DFT results

PdTe$_{15}$Zn$_{15}$ [Pmm2] | DFT (r2SCAN) | bulk modulus 50 GPa
monoclinic BaBiO$_3$ [C2/m] | r2SCAN+rVV10 | net spin moment 0.00 μB per atom
B$_2$GeNi$_6$(121) slab [Immm], no spin | DFT (r2SCAN) | surface energy γ 1.99 J m-2
Ga$_2$Mg$_{17}$Se$_{24}$Zn$_5$ [Pm] | DFT (r2SCAN) | ΔE$_f$ -1.22 eV/atom
Ba$_3$CaH$_2$S$_3$ [P4/mmm] | DFT (r2SCAN) | theoretical band gap 2.62 eV
RbNa9Pt14Cu5Au [C2/m] | DFT-PBEsol | G 52 GPa | tensile modulus 136 GPa
CdLiRhSn [F-43m] | r2SCAN+rVV10 | mean atomic volume 16.5 Å³ per atom
CuLiTe$_2$Zn(113) slab [P-4m2] | DFT (r2SCAN) | surface energy γ 0.29 J m-2